{"compound": "Sc2In2AlN5", "space_group": "C2/m", "system": "(100) surface, 13.7 Å film", "method": "r2SCAN", "mean nearest-neighbor separation [Å]": 2.139, "film thickness measured between the outermost atomic centers [Å]": 12.80, "minimum atomic pair distance r_min [Å]": 1.879}
{"compound": "ilmenite MgO3Ti(11-20) surface", "system": "d_slab = 10.1 Å", "method": "LDA+U", "remark": "doubtful: it includes the strain energy of another functional's geometry", "γ_surf [J/m^2]": 1.8}
{"compound": "zinc-blende GaP", "space_group": "F-43m", "system": "(110) surface, 3.9 Å film", "method": "HSE06@PBE", "computed Eg [eV]": 2.6, "experiment": "bulk GaP (zincblende, F-43m): band gap 2.25 eV (indirect)"}
{"compound": "GaO3Y", "space_group": "R-3c, no. 167", "method": "WC", "directionally averaged hole effective mass (harmonic mean) [m_e]": 1.249}